[r2SCAN+U] PbCdCoO4 (Imma): density of states effective mass for electrons = 0.27 m0, Nc at room temperature = 3.6e+18 cm⁻³, energy separation to the next conduction band of the same spin = 2.05 eV, hole mass = 2.7 m0, hole DOS effective mass = 5.3 m0, effective valence band density of states (300 K) = 3e+20 cm⁻³
[DFT (r2SCAN)] Bi6Ti3WO18 (P1): density of states effective mass for electrons = 2.3 m0, Nc at room temperature = 8.9e+19 cm⁻³, energy of the next conduction band above the lowest one = 0.25 eV, hole mass = 6.6 m0, hole DOS effective mass = 8.7 m0, effective valence band density of states (300 K) = 6.5e+20 cm⁻³
[r2SCAN+rVV10] Na2LiAsBr6 (R3): density of states effective mass for electrons = 11 m0, Nc at room temperature = 9.2e+20 cm⁻³, energy of the next conduction band above the lowest one = 0.01 eV, hole mass = 5.6 m0, hole DOS effective mass = 13 m0, effective valence band density of states (300 K) = 1.2e+21 cm⁻³
[r2SCAN+U+rVV10] CsMn2SnBr8 (P-3): density of states effective mass for electrons = 0.23 m0, Nc at room temperature = 2.8e+18 cm⁻³, energy separation to the next conduction band of the same spin = 3.42 eV, ΔE from CBM to opposite-spin CBM = 2.92 eV, hole mass = 6.3 m0, hole DOS effective mass = 8.3 m0